Within PBEsol on HSE06 geometries, a pair made of substitutional indium on the hafnium site and substitutional indium on the hafnium site in baddeleyite-type HfO2 (charge -1, spin 1/2, about C1 symmetry, nucleus: Hf with 7 O at 2.04 to 2.27 Å, 4.78 Å from the atom with the most spin) (remark: this charge is never the stable one) is found to have a site spin magnetisation (Voronoi-cell integration) of 0.001 electrons.